Simulation summary

We ran PBE on AlYSc2Si4O14 (space group #5) (remark: doubtful: the cell and its end members may not have kept one structure) and found that its enthalpy of mixing ΔH_mix from the C2 end members ScYSi2O7 and ScAlSi2O7 is 24.11 meV atom⁻¹.